{"compound": "polar o-Hf₀.₅Zr₀.₅O₂ with 6.25% of the cations replaced by Cd and 3.12% of the O sites left vacant as compensation", "system": "zero stress, single Hf₁₅Zr₁₅Cd₂O₆₂ SQS, lowest-energy unconstrained switching path found, 32 f.u. reversed", "method": "DFT (PBEsol)", "remark": "not checked against measurements", "ferroelectric switching energy barrier [meV per formula unit]": 30.4}
{"compound": "clean Si(111)-2×2 with adatoms", "system": "band of the symmetric Si-H stretch of SiH3 bonded to Si (2 modes per cell) at the reacting site after the step Si2H6(g) → SiH3* + SiH3* (at an adatom and the nearest rest atom (bare Si and bare Si)), lateral cell size 1.5 nm²", "method": "r2SCAN+rVV10", "remark": "the product may have lower forms", "lowest harmonic normal-mode frequency within the band [cm⁻¹]": 2188, "harmonic frequency ω of the band's highest-frequency mode [cm⁻¹]": 2199}
{"compound": "amorphous indium zinc oxide (1:2 In:Zn) with one O replaced by N", "system": "n-type limit (EF at the CBM), ½N₂ and ½O₂ reservoirs, O site with pre-defect bonds Zn–O 1.92, 1.99, 2.06 Å and In–O 2.28 Å", "method": "DD-PBE0", "remark": "a learned potential made the glass; not checked against measurements, and a related check on crystals missed; one site in one model", "formation energy of the defect in the +1 charge state [eV]": 4.65, "formation energy of the defect in the -1 charge state [eV]": 3.67}
{"compound": "the aqueous cleavage of the Si-O bond of SiH(SiH3)2-OH (a cluster model of silicon) by HF with H3O⁺", "system": "3 further explicit waters, etchant at 1 mol/L, its parts already together, associative path", "method": "ωB97M-V/SMD//B3LYP-D4", "remark": "this method missed its lab check", "ΔE_elec of the reactant complex vs. separated reactants [kJ mol⁻¹]": -38.8, "electronic energy of TS1 (Si–F bond formation and 3 H transfers) relative to the separated reactants [kJ mol⁻¹]": -11.1, "electronic energy ΔE of the addition intermediate referenced to the free reactants [kJ mol⁻¹]": -48.2, "Eel(product complex) − Eel(separated reactants) [kJ mol⁻¹]": -61.6}
{"compound": "ligand dissociation step Al[MeC(NiPr)2]I2* → AlI₂* + MeC(NiPr)2* on the Al/Co-terminated (110) facet of CoAl", "system": "iPr-amd: N,N'-diisopropylacetamidinate", "method": "rev-vdW-DF2", "remark": "this method missed its lab check; only an estimate, as no saddle converged; further bonds break past the saddle", "apparent activation barrier, referenced to the gas-phase reactant [eV]": -0.10}
{"compound": "Mo-doped ZnO (P63mc, 6.25% of Zn sites substituted, 2.6×10²¹ cm⁻³)", "system": "periodic charge-neutral doping, pristine r2SCAN lattice constants, SOC not included", "method": "TASK on r2SCAN geometries", "remark": "not checked against measurements; one dopant per cell can't show mixed charge states; dopant states pin the Fermi level, so the carrier count is an estimate", "number of free electrons per dopant atom": 0.71}
{"compound": "asymmetric 43.1° grain boundary (3 -15 5)/(13 -9 3) (Σ37) in fcc Rh", "method": "r2SCAN meta-GGA", "excess volume per unit area [Å]": 0.36, "minimum Rh-Rh distance [Å]": 2.34}
{"compound": "substitutional As at the Mo site 1.2 Å below the Si-terminated (101̄1) surface of hexagonal MoSi₂", "system": "As moves off-site on relaxation", "method": "rev-vdW-DF2", "remark": "this method missed its lab check on pure metals; a host atom moved far off its site; metastable, as the impurity lies lower away from the site", "substitution energy E_sub with AsH₃ gas minus 3/2 H₂ as the As reservoir and solid Mo as the Mo reservoir [eV]": 0.73, "energy of segregation from the corresponding site 4.6 Å deep to this site (negative if favorable) [eV]": -3.10}
{"compound": "beta-Ga₂O₃", "system": "point defect Nᵢ, N↑ − N↓ equivalent to 1 μB at q = 0 and 0 μB at q = -1, higher-lying local minimum at q = 0", "method": "DD-r2SCAN", "remark": "the carrier changes its orbital on the way; the host also self-traps holes; from an extrapolated curve; such barriers missed their lab check, and real ones can be far lower", "classical h⁺ capture barrier (CCD curve crossing, q_initial = -1) [eV]": 0.63}
{"compound": "TiB2", "space_group": "P6/mmm", "system": "Ru migration by the interstitial mechanism", "method": "optB86b-vdW on r2SCAN geometries", "remark": "not checked against measurements; may not be converged with the cell's size", "formation energy of the highest transition state for Ru migration, referenced to bulk Ru [eV]": 10.97}
{"compound": "wurtzite AlN", "space_group": "P63mc", "system": "Al on N's site, charge 0, spin 1, about C3v symmetry, nucleus: Al with 4 N at 1.87 to 1.90 Å, 4.88 Å from the atom with the most spin, mean of 6 alike", "method": "HSE06 hybrid DFT", "e²qQ/h of ²⁷Al [MHz]": 2.71, "η_EFG": 0.76, "N↑ − N↓ in the atom's Voronoi cell [electrons]": 0.007, "spin-up minus spin-down s occupation in the atom's PAW sphere [electrons]": 0.002, "l = 1 component of the spin population in the atom's PAW sphere [electrons]": 0.003, "integrated d spin density inside the atomic PAW sphere [electrons]": 0.002}
{"compound": "a-InGaZnO (In:Ga:Zn = 4:1:1)", "system": "O atom (bonded to 3 In and 1 Ga; 3.36 Å from the defect) at interstitial H (charge -1; as a hydroxyl; nearest metals In at 2.4 Å, In at 2.5 Å, In at 2.8 Å, In at 2.9 Å and In at 2.9 Å)", "method": "HSE06 on r2SCAN geometries", "remark": "such values missed their lab check; a learned potential made the glass; it may ionize in a larger cell; metals trap two of the electrons, and in HSE06 such forms are almost never as stable as charge +1; includes a lasting rearrangement of the glass", "oxygen-17 quadrupolar coupling C_Q [MHz]": 1.25}
{"compound": "pristine surface of amorphous InGaZnO₄", "system": "surface O atom (bonded to Ga, and to Si of the adsorbate; 0.2 Å below the adsorbate-free surface's top heavy atom) beside reacted SiH3(NiPr2) (split into C6H16NSi (on Ga and O) and H (on Zn)), adsorbed at an areal density of 0.86/nm²", "method": "r2SCAN on r2SCAN+rVV10 geometries", "remark": "one small patch, and a learned potential made the glass; other products may be lower", "initial-state Bader charge of O (no core hole) [e]": -1.48, "Bader atomic charge q(O) in the core-hole final state, hole charge counted [e]": -0.84}
{"compound": "hydrogen interstitial defect in amorphous In-Ga-Zn oxide of metal composition In:Ga:Zn = 1:2:1", "system": "site-averaged", "method": "HISS", "remark": "a learned potential made the glass; not checked against measurements; only 14 of 32 sites gave a value; in r2SCAN it would probably ionise first at some sites; a larger cell would probably lower r2SCAN's barrier at some sites", "lowest activation energy for one-step transfer of H from metal to oxygen forming OH, charge -1 [eV]": 1.38}
{"compound": "the gas-phase reaction SbMe2(SMe) → SbMe2 + SMe", "method": "CCSD(T)//PBE0-D3(BJ)", "remark": "not checked against measurements", "reaction enthalpy for bond cleavage at 298 K [kJ mol⁻¹]": 246.5}
{"compound": "gas-phase dissociation Mo(EtCp)H2 → Mo(EtCp)H + H", "method": "B2GP-PLYP-D3(BJ)//ωB97X-D3(BJ)", "remark": "not checked against measurements; a ground state's spin is unsure", "bond dissociation energy D_0 [eV]": 2.67}
{"compound": "Al(iPr-amd) adsorbed on Al/Ni-terminated NiAl(110)", "system": "iPr-amd: N,N'-diisopropylacetamidinate", "method": "optB88-vdW//rev-vdW-DF2", "remark": "the same calculation in rev-vdW-DF2 missed its lab check", "energy of formation from Al(s), CH₄(g), NH₃(g) and H₂(g) [eV]": 4.00}
{"compound": "bare (101) surface of anatase TiO₂", "system": "ordered monolayer of the phosphonic acid C4H11O3P (R-PO(OH)2 → RPO3H* + H*, R = butyl, H* on a surface anion), 3.45 molecules/nm², 2 per cell", "method": "rev-vdW-DF2", "remark": "this kind of calculation missed its lab check; such changes were mostly too negative", "coating-induced vacuum level shift without band bending [eV]": -1.43}
{"compound": "amorphous SiO2 with 4.1 OH per nm²", "system": "band of the C-C stretch of CH bonded to two C (mixed with the bend of CH bonded to two C; skeletal bend at Si bonded to C and three O; the 3rd highest in wavenumber of 4 such; one mode per cell) at the reacting site after the step O-H* + SiPh(OMe)3 → O-SiPh(OMe)2* + MeOH, 1.5 nm² cell", "method": "r2SCAN+rVV10", "remark": "such values missed their lab check in r2SCAN+rVV10; one small patch, and a learned potential made the glass; the product may have lower forms", "harmonic wavenumber [cm⁻¹]": 1324}
{"compound": "CH₃OH* → CH₂OH* + H* on Cp-precovered Mo(110) (2.3 Cp/nm²)", "system": "simulation cell of 1.75 nm² in the surface plane", "method": "harmonic transition-state theory on r2SCAN+rVV10//rev-vdW-DF2", "remark": "the same calculation in rev-vdW-DF2 missed its lab check on clean surfaces' barriers", "200 °C forward rate constant, log10(k/s⁻¹)": 6.0, "300 °C forward rate constant, log10(k/s⁻¹)": 7.2, "400 °C forward rate constant, log10(k/s⁻¹)": 8.0, "log10 kb (s⁻¹ per site, unit coverages) at 300 °C": 0.7}
{"compound": "Al₂O₃ (amorphous, 7.2 surface F per nm²)", "system": "Si atom (bonded to H and 3 N) of intact adsorbed SiH(NMe2)3, adsorbed at an areal density of 0.90/nm²", "method": "PBEsol ΔSCF on r2SCAN+rVV10 geometries", "remark": "its lab check passed, but had no case like this; one small patch, and a learned potential made the glass; the surface is metastable, as it has a lower form", "BE(Si 2p3/2) relative to E_vac of the surface prior to adsorption (single-line experimental calibration) [eV]": 107.54}
{"compound": "diffusion of the Si self-interstitial along the coincidence interface of C54 TiSi2(001) with bcc Ta(110)", "system": "matched at 6:15 surface cells, rotated by 10.7°, Ta strained by 1.6% and 0.2%, with a the shortest axis and c the longest", "method": "RPBE", "remark": "the same calculation in r2SCAN missed its lab check; an idealized interface; metastable, as the host can rebuild around the defect", "segregation energy referenced to the identical defect in bulk TiSi₂ (negative values favor segregation) [eV]": -1.81}
{"compound": "amorphous-phase In₂O₃", "system": "In atom (neighbours O at 2.12, 2.13, 2.17, 2.19, 2.20 and 2.36 Å; nearest metal In at 3.22 Å; 3.09 Å from the defect) at interstitial H (charge +1; as a hydroxyl; nearest metals In at 2.5 Å, In at 2.6 Å, In at 2.9 Å, In at 3.1 Å and In at 3.3 Å)", "method": "r2SCAN meta-GGA", "remark": "such values missed their lab check, which had only other elements; a learned potential made the glass; the structure isn't a minimum in HSE06", "C_Q (e²qQ/h) of ¹¹⁵In [MHz]": 176, "quadrupolar asymmetry": 0.30}
{"compound": "gas-phase dissociative electron attachment e⁻ + InMe(PH3) → InMe⁻ + PH3", "method": "r2SCAN-D4//ωB97X-D3(BJ)", "remark": "not checked against measurements", "0 K thermochemical threshold energy [eV]": -0.13}
{"compound": "neutral F atom interacting with a neutral Zr atom in vacuum", "system": "lowest electronic state found, relative to the separated-atom limit", "method": "scalar-relativistic CCSD(T)", "remark": "not checked against measurements", "interaction potential at an internuclear distance of 0.7 Å [eV]": 239.9, "interaction potential at an internuclear distance of 0.8 Å [eV]": 136.1, "interaction potential at an internuclear distance of 0.9 Å [eV]": 78.69, "interaction potential at an internuclear distance of 1 Å [eV]": 46.11, "interaction potential at an internuclear distance of 1.1 Å [eV]": 26.29, "interaction potential at an internuclear distance of 1.2 Å [eV]": 13.72}
{"compound": "gas-phase dissociation InMe(NMe2)2 → In(NMe2)2 + CH3", "method": "r2SCAN-D4//ωB97X-D3(BJ)", "remark": "not checked against measurements", "bond dissociation energy D_0 [eV]": 2.25}
{"compound": "ferroelectric o-phase (Pca21) HfO₂ (001) layer between two grounded W (110) contacts", "system": "body-centred cubic W strained onto a film of 8 cation planes, atomically abrupt contacts, single-domain state, zero of polarisation at cubic fluorite", "method": "PBEsol on r2SCAN+rVV10 geometries", "remark": "the same calculation in HSE06 missed its lab check", "Schottky barrier for electrons ΦBn (P away from the contact) [eV]": 1.68, "electron barrier Φe at the interface with positive bound polarization charge [eV]": 1.93, "EF − EV at the interface that the polarisation points away from [eV]": 2.73, "EF − EV at the interface that the polarisation points towards [eV]": 2.48}
{"compound": "gas-phase dissociation PdCp⁺ → Pd⁺ + Cp", "method": "ωB97M-V//ωB97X-D3(BJ)", "remark": "not checked against measurements", "dissociation energy D_0 [eV]": 3.02}
{"compound": "a-InGaZnO (In:Ga:Zn = 2:1:1)", "system": "O atom (bonded to 2 In and 1 Zn; to 2 In and 1 Ga without the defect; 2.14 Å from the defect) at an O vacancy (charge +2; the missing O was bonded to 2 In and 2 Zn; nearest metals Zn at 1.8 Å, Zn at 2.1 Å, In at 2.3 Å, In at 2.7 Å and Ga at 3.3 Å)", "method": "r2SCAN meta-GGA", "remark": "not checked against measurements; a learned potential made the glass; includes a lasting rearrangement of the glass; without the cell's charged background, about 0.2 eV higher per unit of positive charge; with the core hole its sign may differ", "O 1s binding energy shift without final-state effects, relative to the O average in the defect-free film [eV]": -0.20, "initial-state ΔBE(O 1s) vs. the same atom without the defect [eV]": 0.07}
{"compound": "clean GaN (101̄0)", "system": "reaction Si (adatom) + Ga (top layer) → Si (top layer) + Ga (adatom) (an adatom's exchange into the top layer), 1.32 nm² slab cell", "method": "r2SCAN+rVV10", "remark": "not checked against measurements", "Ea [eV]": 0.83, "reverse barrier [eV]": 2.32}
{"compound": "an isolated pair of neutral Cu and Zr atoms", "system": "lowest electronic state found, relative to the separate atoms", "method": "scalar-relativistic Hartree-Fock", "remark": "not checked against measurements", "interaction potential at an internuclear distance of 0.6 Å [eV]": 1023.2, "interaction potential at an internuclear distance of 0.7 Å [eV]": 552.5, "interaction potential at an internuclear distance of 0.8 Å [eV]": 313.4, "interaction potential at an internuclear distance of 0.9 Å [eV]": 187.2, "interaction potential at an internuclear distance of 1 Å [eV]": 116.1, "interaction potential at an internuclear distance of 1.1 Å [eV]": 73.57}
{"compound": "Al₀.₆₇Sc₀.₃₃N (wurtzite), Y content 8.33% of cation sites", "system": "fully relaxed Al₂₈Sc₁₆Y₄N₄₈ supercell, one special quasi-random structure", "method": "r2SCAN meta-GGA", "remark": "the same calculation in HSE06 missed its lab check", "theoretical energy gap (counting any defect levels) [eV]": 3.51}